Computed values

monoclinic HfO2, W–H defect pair (W_{Hf}–H_{i}), lowest formation energy configuration for each q; DD-r²SCAN (remark: not checked against measurements); relaxation volume (charge 0) -2.9 Å³
non-crystalline In–Ga–Zn oxide with [In]:[Ga]:[Zn] = 2:2:1, O atom (bonded to 3 In and 1 Ga; 2.87 Å from the defect) at interstitial H (charge -1; as a hydroxyl; nearest metals Ga at 2.3 Å, In at 2.7 Å, Ga at 2.9 Å, In at 2.9 Å and Ga at 2.9 Å); LAK on r²SCAN geometries (remark: such values missed their lab check; a learned potential made the glass; metals trap two of the electrons, and in HSE06 such forms are almost never as stable as charge +1); quadrupole coupling C_Q of ¹⁷O 2.25 MHz
cubic diamond (C), C self-interstitial, charge +1, spin 1/2, about D2 symmetry, nucleus: C with 4 C at 1.41 to 1.58 Å, 1.41 Å from the atom with the most spin, mean of 4 alike; DD-PBE0 on HSE06 geometries; isotropic ¹³C hyperfine coupling a 19.1 MHz; axial ¹³C hyperfine coupling b (A∥ = a + 2b) 3.71 MHz; net spin on the atom (in its Voronoi cell) 0.018 electrons
amorphous InGaZnO4 (cooled at 270 K/ps), Ga atom (bonded to 4 O; 2.69 Å from the defect) at interstitial H (charge +1; as a hydroxyl; nearest metals Ga at 2.3 Å, Ga at 2.7 Å, Zn at 2.7 Å, In at 2.8 Å and Zn at 3.0 Å); HSE06 on r²SCAN geometries (remark: such values missed their lab check; a learned potential made the glass); quadrupole coupling C_Q of ⁷¹Ga 19.1 MHz
beta-Ga2O3 (C2/m), Er replacing Ga, oct. Ga site, uncharged, defect conc. 1E20/cm³, temp. 300 K, relaxation-time approx.; PBEsol (partly with r²SCAN force constants) + T-matrix and Boltzmann transport (remark: the same calculation in r2SCAN missed its lab check); phonon frequency (below which 50% of the heat is carried) 2.1 THz; phonon mean free path (below which 50% of the heat is carried) 41 nm
substitutional Al on the Zr site in amorphous Zr61Ni39, averaged over sites; r²SCAN (remark: not checked against measurements; a learned potential made the glass; only 1 site gave a value; sites were chosen for an easy hop of the host's atom); binding energy to a neighbouring Zr vacancy (positive if they attract) 0.11 eV
Rh (Fm-3m), dissolved La; PBEsol on r²SCAN geometries (remark: the same calculation in r2SCAN missed its lab check on differences between solutes); equilibrium activation energy of diffusion by vacancies, from its most stable site 3.13 eV
CN adsorbate on the aluminum-terminated (001) face of θ-CuAl2; rev-vdW-DF2 (remark: the surface itself rearranges); net Bader charge on the adsorbate -1.13 e; work function change on adsorption (one adsorbate per 1.46 nm²) 0.01 eV; highest harmonic wavenumber of the adsorbate 1956 cm-1
4H-SiC, B–O defect pair (B_{Si}–O_{i}), 4H polytype, charge 0, spin 1/2, on the hexagonal site of Si, about C1 symmetry, nucleus: Si with 4 C at 1.86 to 1.91 Å, 1.86 Å from the atom with the most spin; DD-PBE0 on HSE06 geometries; net spin on the atom (in its Voronoi cell) -0.001 electrons
amorphous In-Ga-Zn oxide (In:Ga:Zn = 4:2:3), O atom (bonded to 2 In, 1 Ga and 1 Zn; 3.98 Å from the defect) at interstitial H (charge -1; as H on metal; nearest metals In at 1.9 Å, In at 2.1 Å, In at 3.0 Å, Zn at 3.3 Å and Ga at 3.6 Å); LAK on r²SCAN geometries (remark: such values missed their lab check; a learned potential made the glass; usually not the lowest form at this charge); quadrupole coupling C_Q of ¹⁷O -2.52 MHz
non-crystalline In–Ga–Zn oxide with [In]:[Ga]:[Zn] = 2:1:2, O atom (bonded to 2 In, 1 Ga and 1 Zn; 3.54 Å from the defect) at an O vacancy holding two H (charge +2; as one H on metal and a hydroxyl; the missing O was bonded to 2 In and 2 Zn; nearest metals In at 2.2 Å, In at 2.6 Å, Zn at 2.7 Å, Zn at 3.0 Å and In at 3.8 Å); LAK on r²SCAN geometries (remark: such values missed their lab check; a learned potential made the glass; the structure isn't a minimum in HSE06); quadrupole coupling C_Q of ¹⁷O -1.55 MHz
cubic Pt (Fm-3m), adsorbed S* on the (111) facet, non-reconstructed (332) vicinal, 12.8 Å terraces separated by close-packed type-B steps with triangular microfacets, S at the step in 1-fold coordination with edge Pt, S–S spacing 8.3 Å along the step; GGA-PBEsol (remark: not checked against measurements; on a coarse k-mesh; may be a saddle); energy above its best site at the step 2.13 eV
gaseous W(NtBu)2(NMe2)2⁻, doublet, anion of: bis(tert-butylimido)bis(dimethylamido)tungsten (BTBMW); ωB97X-D3(BJ); shortest W-N distance (center to ligand) 1.789 Å; longest W-N distance (center to ligand) 2.054 Å; smallest N-W-N angle 88 degrees; largest N-W-N angle 117 degrees
orthorhombic Rh4Pb5 (Fmmm), structure optimized with r2SCAN, axes chosen so that c > b > a; PBEsol + Boltzmann transport with a constant mean free path (remark: not checked against measurements); transverse orbital magnetoresistance Δρ/ρ (averaged over three axes, with field times mean free path at 100 T nm) 5.1 %; transverse orbital magnetoresistance Δρ/ρ (averaged over three axes, with field times mean free path at 1000 T nm) 89 %; longitudinal orbital magnetoresistance Δρ/ρ (averaged over three axes, with field times mean free path at 100 T nm) 2.5 %; longitudinal orbital magnetoresistance Δρ/ρ (averaged over three axes, with field times mean free path at 1000 T nm) 28 %
α-cristobalite SiO2 (101) with a trimethylsiloxy grafting density of 2.4 nm⁻² and a surface OH density of 2.4 nm⁻², surface C atom (bonded to 3 H, and to C of the adsorbate; 0.3 Å below the adsorbate-free surface's top heavy atom) beside reacted benzaldehyde (turned into C8H9O (with CH3 from the slab, on Si)), θ = 0.61 nm⁻²; r²SCAN+rVV10 (remark: one of several forms of this termination; other products may be lower); bond length C-H 1.09 Å; bond length C-C (to the adsorbate) 1.53 Å
V_O–N complex near the a-Al2O3/a-InGaZnO4 interface, 2.4 Å deep in a-InGaZnO4, measured from interface 1; HSE (remark: one site in one model; the glass itself may hold the carrier; a nearby site is lower; a lower state of another sort isn't counted; includes a wider rearrangement of the stack; this method missed its lab check); transition level above valence band of amorphous InGaZnO4 (+2/+1) 1.85 eV
S substituting for Si at the coincidence interface of Si-terminated CoSi2(111) with Ti(0001), one solute atom per 0.86 nm², matched at 7:12 surface cells, rotated by 10.9°, Ti strained by -2.2% and -2.2%; r²SCAN (remark: this method missed its lab check; an idealized interface, with no sites tried inside the Ti; the partner has distorted; the fracture surfaces are metastable; the host has moments that may be an artifact; the interface was relaxed in a higher electronic state; the conductor would break within itself first); Rice-Wang change in the work of separation per solute atom (negative if embrittling) (solute on the Ti fracture surface) -1.22 eV; change in the work of separation per area (solute on the Ti fracture surface) -0.23 J/m²
tetragonal MoSi2 (I4/mmm), Ru in solid solution, Δμi ≤ 0 and vacancy E_f ≥ 0 as the only bounds on the rich limits, no limits from other compounds; optB86b-vdW on r²SCAN geometries (remark: not checked against measurements; may not be converged with the cell's size; this route is in doubt); equilibrium activation energy of diffusion as an interstitial, from its most stable site (Mo-rich) 6.68 eV; equilibrium activation energy of diffusion as an interstitial, from its most stable site (Si-rich) 8.06 eV
a free-standing (01-12) film of 8 cation layers cut from α (corundum, R-3c) Al2O3, indexed on a 4.8 × 4.8 × 13.0 Å cell, with 1 H2O taken up on each face per 24 Å² cell; PBEsol on r²SCAN+rVV10 geometries (remark: the same calculation in r2SCAN+rVV10 missed its lab check); surface energy (mean of both faces, relative to the crystal and free H2O at 0 K) 0.76 J/m²; energy change from the bare film (per H2O taken up, negative if favorable) -1.626 eV
capacitor at V = 0 (film: wurtzite Al0.75Sc0.25N (0001), both electrodes: CoSi2 (111) with Si termination), 8 cation planes thick, ordered alloy with zigzag chains of the rarer cation, fluorite-type CoSi2 strained to fit the film, abrupt single-domain model; RPBE on r²SCAN+rVV10 geometries (remark: the same calculation in r2SCAN+rVV10 missed its lab check; an electrode reconstructed; includes any change in the interface's bonding); change in the electron barrier on polarization switching (pointing away from the electrode minus toward it) -0.45 eV
gas-phase dissociation GaMe(NiPr2) → GaMe + NiPr2; PBE0-D3(BJ)//ωB97X-D3(BJ) (remark: not checked against measurements); bond dissociation energy at 0 K 1.47 eV
aqueous-phase Ge–H bond breaking by F⁻ attack on a GeH(GeH3)(OH)–H cluster representing germanium, associative pathway, 3 additional explicit waters, etchant concentration 1 mol/L; ωB97M-V/SMD//B3LYP-D4 (remark: this method missed its lab check; rough, as its top isn't a saddle; ωB97M-V's barriers for Ge and SiGe are far above those from measured etch rates); Gibbs energy barrier at 25 °C (largest rise from the reactants or any minimum reached first) 145.8 kJ/mol; log10 of the Eyring rate per bond in s⁻¹ (25 °C, 1 mol/L of etchant) -12.7; log10 of the second-order Eyring rate constant per bond in L mol⁻¹ s⁻¹ (25 °C, dilute limit) -12.7
wurtzite ZnO alloyed with Mg at 50% of the cation sites, (0001) film, biaxial strain ε = +2%, one quasi-random cation arrangement in a Zn24Mg24O48 cell; r²SCAN+rVV10 (remark: not checked against measurements); lattice constant a 3.312 Å; lattice constant c 4.993 Å
tetragonal BaNi2P2 (I4/mmm), after r2SCAN structural relaxation; r²SCAN + SOC; product ρλ of resistivity and mean free path (constant mean free path, along a) 8.18 ×10⁻¹⁶ Ω m²; product ρλ of resistivity and mean free path (constant mean free path, along c) 25.9 ×10⁻¹⁶ Ω m²; product ρλ of resistivity and mean free path (constant mean free path, from the conductivity's mean over directions) 10.6 ×10⁻¹⁶ Ω m²
conversion of H2O* + Cl* to HCl* + OH* on the Si-terminated (011) slab of RhSi in the MnP structure (unit cell with b < a < c); r²SCAN+rVV10//rev-vdW-DF2 (remark: not checked against measurements); reaction energy (each species adsorbed separately) 0.51 eV
bare buckled-dimer Si(100)-p(2×2) surface, band of the Hf-N stretch of N bonded to two C and Hf (mixed with the rock of CH3 bonded to C; skeletal bend at N bonded to two C and Hf; 2 modes per cell) at the reacting site after the step Hf(NEtMe)4 → Hf(NEtMe)3* + NEtMe*, A_cell = 1.2 nm²; GGA-PBEsol (remark: the product may have lower forms); mean length of the stretching bonds 2.002 Å
regular Si-O bond near the interface of SiO2 on the polar faces of GaN, 1.3 Å into the amorphous SiO2 from interface 1, the Ga face, (0001), of GaN against SiO2, total charge 0, reaction: Si-O + H2O → Si-OH + H-O; HSE (remark: one path at one site in one model; an end point may not be fully relaxed; the path dips below its end; the products have a lower arrangement; not checked against measurements); reaction energy (final less initial state) 0.28 eV
conversion of CH3C(O)OOH and Si(GeH3)3(OSiH3) to CH3COOH and Si(GeH3)2(OGeH3)(OSiH3) in an aqueous medium, pure water as a continuum only, non-dissociated solutes at 1 mol/L; DLPNO-CCSD(T)/CBS//B3LYP-D4 plus ωB97M-V/SMD solvation (remark: checked against only a few measurements); Gibbs energy of reaction at 25 °C -452.8 kJ/mol
hydroxylated MgO(111) with 13.1 bridging OH per nm², reaction O-H* + Hf(NMe2)4 → O-Hf(NMe2)3* + HNMe2 (first ligand exchange), lateral cell area of 0.91 nm²; ωB97M-V//r²SCAN+rVV10 (remark: r2SCAN+rVV10 missed its lab check on barriers; crowded by its periodic images; includes a rearrangement after desorption); overall barrier (largest rise from any state to a later one, desorption included) 0.44 eV
rhombohedral Pb2ZrTiO6 (R3m), Cu replacing Ti; r²SCAN with HSE06 band edges (remark: such peaks were too low in GaN; this method missed its lab check on levels); emission peak if radiative (electron capture at charge -1) 1.50 eV
gas-phase reaction Rh(C5Me5)(CO)2 → Rh(C5Me5)(CO) + CO; ωB97M(2)//PBE0-D3(BJ) (remark: not checked against measurements; a ground state's spin is unsure); bond dissociation enthalpy at 298 K 231.4 kJ/mol
gaseous Se(NH2)2, name: diamidoselenium; ωB97M-V//ωB97X-D3(BJ); Se 4p share of the orbital emptied by vertical ionization 93 %; H 1s share of the orbital emptied by vertical ionization 5 %; root-mean-square radius of the orbital emptied by vertical ionization 1.4 Å